Crystal	Symmetry	Case	Functional	Result
AlAs3Ga2	P-4m2	(110) in-plane biaxial strain of +4.5%, no out-of-plane cell relaxation	PET-MAD-S 1.6 (machine-learned potential)	strain energy Es 39.88 meV atom⁻¹; mean biaxial stress (tension positive) 5.696 GPa
Al6Co2CuNiPt2	Pmm2	+2.4% [001] uniaxial strain	MACE-MPA-0 (machine-learned potential)	strain energy Es 2.445 meV atom⁻¹; uniaxial stress (tension positive) 2.675 GPa